## Pt5NiAg4 (P4/mmm)
SCAN results
density of states N(E) averaged over approximately EF ± 0.2 eV: 0.613 states/eV per atom
spin polarization near the Fermi level: -19.94 %
maximum spin magnetic moment on a single atom: 1.100 μB

## Sn3InO (Cmcm)
r²SCAN results
density of states N(E) averaged over approximately EF ± 0.2 eV: 0.371 states/eV per atom

## Sn2PtTe6 (P-3m1)
LDA+SOC results
density of states N(E) averaged over approximately EF ± 0.2 eV: 0.469 states/eV per atom

## FePdS2 (P-6m2)
LDA results
density of states N(E) averaged over approximately EF ± 0.2 eV: 0.819 states/eV per atom
average Fermi velocity: 2.906 10⁵ m/s
maximum spin magnetic moment on a single atom: 0.000 μB
spin polarization near the Fermi level: -24.09 %

## Pd4Cu3Ga (I4/mmm)
PBEsol results
density of states N(E) averaged over approximately EF ± 0.2 eV: 0.251 states/eV per atom

## Ca2N2I (C2/c)
mBEEF results
density of states N(E) averaged over approximately EF ± 0.2 eV: 0.404 states/eV per atom

## NbSnPtTe6 (R3), (0001) plane strained biaxially by -1%
r2SCAN+rVV10 results
density of states N(E) averaged over approximately EF ± 0.2 eV: 0.480 states/eV per atom
strain energy: 1.606 meV atom⁻¹
half-trace of the in-plane stress tensor (compression negative): -0.780 GPa

## Ta5Nb4 (Fmmm)
optB88-vdW results
density of states N(E) averaged over approximately EF ± 0.2 eV: 1.427 states/eV per atom

## GdPt3Ge (P4mm)
HSE06 results
density of states N(E) averaged over approximately EF ± 0.2 eV: 0.332 states/eV per atom
spin polarization near the Fermi level: -0.40 %
G_VRH: 58.24 GPa
Hill-averaged Young's modulus: 152.7 GPa
elastic tensor component C11: 214.2 GPa
elastic tensor component C12: 100.9 GPa

## Mo2Ru5 (R-3m)
rev-vdW-DF2 results
density of states N(E) averaged over approximately EF ± 0.2 eV: 1.161 states/eV per atom

## La2Ni2SnSiN2 (P4mm)
WC results
density of states N(E) averaged over approximately EF ± 0.2 eV: 0.469 states/eV per atom

## IrCo5Ag2 (Amm2)
PBEsol results
density of states N(E) averaged over approximately EF ± 0.2 eV: 1.172 states/eV per atom
spin polarization near the Fermi level: -65.59 %
maximum spin magnetic moment on a single atom: 1.855 μB

## ScPt6Ag (P4/mmm), +1.6% biaxial strain in the (001) plane, other dimensions held
r2SCAN-L results
density of states N(E) averaged over approximately EF ± 0.2 eV: 1.023 states/eV per atom
strain energy: 10.02 meV atom⁻¹
half-trace of the in-plane stress tensor (compression negative): 6.165 GPa

## PbHgZnTe3 (I4mm)
PBEsol results
density of states N(E) averaged over approximately EF ± 0.2 eV: 0.481 states/eV per atom

## NiFe3O6 (Cmmm)
AM05 results
density of states N(E) averaged over approximately EF ± 0.2 eV: 0.824 states/eV per atom
spin polarization near the Fermi level: 5.92 %
maximum spin magnetic moment on a single atom: 3.236 μB

## TaHf2S2Se4 (Cm)
r2SCAN+D3(BJ) results
density of states N(E) averaged over approximately EF ± 0.2 eV: 0.402 states/eV per atom
G_VRH: 27.30 GPa
Hill-averaged Young's modulus: 66.20 GPa
Poisson's ratio (Hill): 0.213

## CrWO3 (R-3c)
LDA results
density of states N(E) averaged over approximately EF ± 0.2 eV: 0.681 states/eV per atom
spin polarization near the Fermi level: 26.67 %
maximum spin magnetic moment on a single atom: 3.945 μB

## marcasite-type ruthenium dinitride
LDA results
density of states N(E) averaged over approximately EF ± 0.2 eV: 0.481 states/eV per atom

## Ag9Pt (Pmmm)
HSE06 results
remark: doubtful: the k-mesh, or the interpolation on it, may be too coarse
density of states N(E) averaged over approximately EF ± 0.2 eV: 0.257 states/eV per atom

## ZrCu4Ga (F-43m)
HSE12 results
density of states N(E) averaged over approximately EF ± 0.2 eV: 0.450 states/eV per atom
elastic tensor component C11: 122.0 GPa
elastic tensor component C12: 134.3 GPa
elastic tensor component C44: 60.02 GPa

## CuZnAs (P6_3mc), -4.5% equibiaxial strain in (11-20), other strain components zero
LDA results
density of states N(E) averaged over approximately EF ± 0.2 eV: 0.060 states/eV per atom

## ZrHf4Co (P4/mmm), -2.4% [001] uniaxial strain
r²SCAN results
density of states N(E) averaged over approximately EF ± 0.2 eV: 1.035 states/eV per atom
tension-positive uniaxial stress: -2.085 GPa

## Y2Au5P2 (P4/mmm)
r2SCAN+rVV10 results
density of states N(E) averaged over approximately EF ± 0.2 eV: 0.426 states/eV per atom

## HfW3N4 (C2/m)
WC results
density of states N(E) averaged over approximately EF ± 0.2 eV: 0.392 states/eV per atom

## Zr2Ta2NbFe (C2/m)
SCAN results
remark: doubtful: the average over energy may be far from the value at the Fermi level itself, and can even change the other way
density of states N(E) averaged over approximately EF ± 0.2 eV: 0.833 states/eV per atom

## B2 IrAl (Pm-3m)
LDA results
density of states N(E) averaged over approximately EF ± 0.2 eV: 0.251 states/eV per atom

## ZrTiTa2N4 (Pmm2), (001) plane strained biaxially by -2%
PBEsol results
density of states N(E) averaged over approximately EF ± 0.2 eV: 0.358 states/eV per atom
strain energy: 18.43 meV atom⁻¹
half-trace of the in-plane stress tensor (compression negative): -14.35 GPa

## 1T-niobium disulfide, at a pressure of 0.5 GPa
rVV10 results
density of states N(E) averaged over approximately EF ± 0.2 eV: 0.644 states/eV per atom
average Fermi velocity: 4.182 10⁵ m/s

## YGaCu2O2Se2 (P4mm)
r²SCAN results
density of states N(E) averaged over approximately EF ± 0.2 eV: 0.259 states/eV per atom

## La2DyAg (I4/mmm)
PBEsol results
density of states N(E) averaged over approximately EF ± 0.2 eV: 2.960 states/eV per atom
spin polarization near the Fermi level: -56.02 %
maximum spin magnetic moment on a single atom: 4.673 μB

## SrCd5Bi4 (P-3m1), +0.5% [11-20] uniaxial strain
SOGGA results
density of states N(E) averaged over approximately EF ± 0.2 eV: 0.275 states/eV per atom

## HfPdNiAl (F-43m)
LDA (VWN) results
density of states N(E) averaged over approximately EF ± 0.2 eV: 0.658 states/eV per atom
average Fermi velocity: 4.200 10⁵ m/s